Simulation summary

According to ωB97M-V/SMD//B3LYP-D4 with no outer waters, [Pb(H3SiO4)(OH)(H2O)2]⁰(aq) (seesaw, singlet, ligand bound by 1 O, protonated at O ×3; ligand, in any protonation state: silicate) has a Wiberg bond order from Pb to the ligand's O of 0.46, a Wiberg bond order from Pb to hydroxide of 0.50, a lowest Wiberg bond order from Pb to water of 0.18 and a highest Wiberg bond order from Pb to water of 0.19.